Calculated properties

Formula  Case  Method  Remark  Initial-state contribution to the defect-induced O 1s binding-energy shift of an atom 3.3 Å from the defect's center [eV]  Initial-state contribution to the defect-induced Al 2p binding-energy shift of an atom 3.3 Å from the defect's center [eV]  Initial-state contribution to the defect-induced Al 2p binding-energy shift of an atom 3.4 Å from the defect's center [eV]  Initial-state contribution to the defect-induced O 1s binding-energy shift of an atom 3.4 Å from the defect's center [eV]
Al<sub>2</sub>O<sub>3</sub>/Al<sub>0.25</sub>Ga<sub>0.75</sub>N(0001)  O vacancy (charge +2; 1.7 Å into the amorphous Al2O3 from the interface at the N face (000-1) of Al0.25Ga0.75N; nearest its centre are O at 1.4 Å, Al at 1.9 Å and Al at 2.1 Å) in a stack  PBEsol on HSE06 geometries  atoms' shifts narrowly missed their lab check; one small model of the interface; the glass has partly ordered; includes a wider rearrangement of the stack  1.22  1.44  1.09  0.47